{"formula": "Ni2In3", "sg": "P-3m1", "case": "Li substituting for Ni, 1 in 12", "xc": "SOGGA", "substitutional energy [eV]": 0.1}